Simulation summary

crystal, symmetry, functional, remark, highest optical phonon frequency at Γ [1/cm]
orthorhombic Ca2MgPAs, Cmc21, PET-MAD-S 1.6+D3(BJ) (machine-learned potential), without LO-TO splitting, 364
Ba2HfS2Se2, I4/mmm, DFT-PBEsol, without LO-TO splitting, 361
tetragonal TiRu4Ge3, I4/mmm, DFT-PBEsol, without LO-TO splitting, 313
monoclinic HfTa6Mo2, C2/m, PET-OMAD-S (machine-learned potential), without LO-TO splitting, 202